Computed values

According to HSE06 hybrid DFT, orthorhombic B$_3$CLa$_2$ (space group Imm2, orthorhombic) has a lowest zone-center optical phonon frequency (negative if imaginary) of -36.81 1/cm.